1. Y2InGaN4 (space group Amm2): HSE12s+SOC mean atomic volume 15.5 Å³/atom
2. orthorhombic Nb2CSi (space group #44): vdW-DF2 mean atomic volume 14.0 Å³/atom